Computed values

At the r²SCAN+rVV10 + harmonic transition-state theory on rescaled rev-vdW-DF2 geometries and vibrations level, inward diffusion of H at the Ru(10-10) surface (the most weakly bound atom of an adsorbed layer of 14.4 H atoms/nm² (10 per cell), with the others left on the surface, from its most stable site on the surface to that up to 2.15 Å deep, no tunneling) (remark: not checked against measurements; the saddle leads to a state with another adatom moved) shows a decimal logarithm of the rate constant k in reciprocal seconds at 200 °C of -0.5, a decimal logarithm of the rate constant k in reciprocal seconds at 300 °C of 1.9 and a decimal logarithm of the rate constant k in reciprocal seconds at 400 °C of 3.5.